First-principles data

Q: What does r2SCAN meta-GGA give for an O_i^0 center in C3 Hf2 Ti1 (space group P-3m1) (24-atom cell, μi = μi(pure element)) (remark: doubtful)?
A: The formation energy is 1.03 eV.

Q: What does DFT (PBEsol) give for a V_Se^0 center in Cd3 Se1 Te2 (space group C2) (24-atom cell, μi = μi(pure element))?
A: The formation energy is 2.08 eV.

Task: estimate the DFT (PBEsol) result for a neutral N vacancy in rock-salt CrN (space group Fm-3m) (32-atom cell, Cr-rich) (remark: not the ground state; doubtful: the cells may be in different spin or electronic states, so their differences needn't come from the stated change).
Answer: formation energy -2.16 eV

Task: estimate the DFT (PBE) result for a V_S^0 center (site 1 of 3) in a sheet of S7 Se1 W4 (36-atom cell, μi = μi(pure element)) (remark: doubtful: it includes the strain energy of another functional's geometry).
Answer: formation energy 2.78 eV

Task: estimate the MACE-MPA-0 (machine-learned potential) result for an O_i^0 center in FeB-type TiB (32-atom host supercell, Ti-rich regime).
Answer: formation energy -2.29 eV

Task: estimate the DFT-LDA result for a neutral Bi-on-Te antisite (site 1 of 6) in ScBi2SbTe6 (space group Cm) (30-atom cell, from the pure elements) (remark: doubtful: it includes the strain energy of another functional's geometry).
Answer: formation energy 0.91 eV

Task: estimate the DFT-LDA result for a W_Mo^0 center in Mo1 W7 (space group P-4m2) (32-atom host supercell, Mo-rich regime) (remark: doubtful: it includes the strain energy of another functional's geometry).
Answer: formation energy -0.13 eV

Q: What does DFT (PBEsol) give for a V_Si^0 center (next to 2 Ge, 2 Si and 8 Ti) in Ge1 Si3 Ti4 (space group Fmmm) (32-atom cell, μi = μi(pure element))?
A: The formation energy is 2.17 eV.

Q: What does optB86b-vdW give for a neutral Pb vacancy (site 2 of 5) in Pb5SnS4Se2 (space group P1) (36-atom cell, from the pure elements) (remark: doubtful: it includes the strain energy of another functional's geometry)?
A: The formation energy is 1.68 eV.

Task: estimate the LAK result for a Si_Cr^0 center in a sheet of Cr1 Si1 Te3 (30-atom cell, μi = μi(pure element)) (remark: doubtful: it includes the strain energy of another functional's geometry).
Answer: formation energy 2.09 eV

Q: What does PET-OMat-S (machine-learned potential) give for a Pt_Te^0 center (site 2 of 3) in Pt4 Se5 Te3 (space group P3m1) (36-atom cell, μi = μi(pure element)) (remark: doubtful: it includes the strain energy of another functional's geometry)?
A: The formation energy is 1.11 eV.

Q: What does DFT (PBEsol) give for a V_In^0 center in Au2 Ga2 In1 (space group P63/mmc) (30-atom cell, μi = μi(pure element))?
A: The formation energy is 1.68 eV.

Task: estimate the rSCAN result for a V_Nb^0 center in I2 Nb1 O1 (space group P1) (32-atom cell, μi = μi(pure element)) (remark: doubtful: it includes the strain energy of another functional's geometry).
Answer: formation energy 5.91 eV

Q: What does r2SCAN meta-GGA give for a V_K^0 center in elpasolite (K2NaAlF6) (40-atom cell, μi = μi(pure element))?
A: The formation energy is 7.36 eV.

Task: estimate the PBE+D3 result for a neutral Bi-on-Sb antisite in kyawthuite (BiSbO4) (space group C2/c) (36-atom cell, from the pure elements) (remark: doubtful: it includes the strain energy of another functional's geometry).
Answer: formation energy 2.32 eV

Q: What does MACE-MPA-0 (machine-learned potential) give for a V_S^0 center (site 1 of 6) in Mo1 S3 Te1 Zr1 (space group P3m1) (36-atom cell, μi = μi(pure element)) (remark: doubtful: it includes the strain energy of another functional's geometry)?
A: The formation energy is 2.92 eV.

Q: What does SCAN give for a V_N^0 center (site 3 of 6) in Al1 N3 Sc1 Y1 (space group Pm) (24-atom cell, μi = μi(pure element)) (remark: doubtful: it includes the strain energy of another functional's geometry)?
A: The formation energy is 3.88 eV.

Task: estimate the rVV10 result for a neutral Te interstitial in Mo4S3Te5 (space group Cm) (24-atom cell, from the pure elements).
Answer: formation energy 2.88 eV

Q: What does r2SCAN meta-GGA give for a neutral Pd-on-Pt antisite in PtPdSi (space group F-43m) (24-atom cell, from the pure elements)?
A: The formation energy is 0.25 eV.

Task: estimate the rev-vdW-DF2 result for a Te_W^0 center (site 2 of 3) in Mo1 Se5 Te3 W3 (space group P3m1) (36-atom cell, μi = μi(pure element)).
Answer: formation energy 3.23 eV

Q: What does PET-OMat-S (machine-learned potential) give for a K_i^0 center in C2 K2 Pd1 (space group P-3m1) (30-atom cell, μi = μi(pure element))?
A: The formation energy is 0.48 eV.

Task: estimate the SevenNet-0 (machine-learned potential) result for a Zn_Mg^0 center in Mg1 O2 Zn1 (space group Pmn21) (+2% equibiaxial strain in (001) ∥ {0001}_hex, supercell size: 32 atoms, pure elemental reservoirs).
Answer: formation energy 2.37 eV

Task: estimate the r2SCAN meta-GGA result for a neutral N vacancy in Ge3N4 (space group I-43d) (28-atom cell, N-rich) (remark: doubtful: it includes the strain energy of another functional's geometry).
Answer: formation energy 2.96 eV

Q: What does DFT (PBE) give for a neutral S vacancy (next to 1 Hf and 2 Ti) in a sheet of Hf2ZrTiS8 (36-atom cell, from the pure elements) (remark: doubtful: it includes the strain energy of another functional's geometry)?
A: The formation energy is 2.07 eV.

Q: What does revPBE give for a Pd_i^0 center in Cd1 La2 Pd2 (space group P4/mbm) (30-atom cell, μi = μi(pure element)) (remark: doubtful: it includes the strain energy of another functional's geometry)?
A: The formation energy is 0.54 eV.

Task: estimate the PET-OMat-S (machine-learned potential) result for a V_Ta^0 center (site 1 of 2) in C3 Ta2 Zr1 (space group Pmmn) (24-atom cell, μi = μi(pure element)).
Answer: formation energy 5.32 eV

Task: estimate the r2SCAN+D3(BJ) result for a V_Ta^0 center in Al2 Nb1 O8 Ta1 (space group Pnc2) (48-atom cell, μi = μi(pure element)) (remark: doubtful: it includes the strain energy of another functional's geometry).
Answer: formation energy 18.50 eV

Q: What does AM05 give for a neutral Co-on-Pt antisite (next to 2 Co, 2 Pt and 6 Si) in CoPt2NiSi4 (space group Pm) (32-atom cell, from the pure elements) (remark: doubtful: it includes the strain energy of another functional's geometry)?
A: The formation energy is 0.49 eV.

Task: estimate the LAK result for a neutral In interstitial in InCu7O4 (space group C2/m) (36-atom cell, from the pure elements) (remark: doubtful: it includes the strain energy of another functional's geometry).
Answer: formation energy 1.86 eV

Q: What does MACE-MPA-0+D3(BJ) (machine-learned potential) give for a neutral O vacancy (site 5 of 6) in Pb3ZrTi2O9 (space group Pmm2) (30-atom cell, from the pure elements)?
A: The formation energy is 5.26 eV.

Q: What does SCAN give for a Cr_i^0 center in Cr1 F3 (space group R-3c) (32-atom host supercell, Cr-rich regime) (remark: doubtful: it includes the strain energy of another functional's geometry)?
A: The formation energy is 3.04 eV.

Q: What does optB88-vdW give for a V_Ti^0 center (site 3 of 3) in Al8 Mo1 Ti3 (space group Amm2) (36-atom cell, μi = μi(pure element)) (remark: doubtful: it includes the strain energy of another functional's geometry)?
A: The formation energy is 1.31 eV.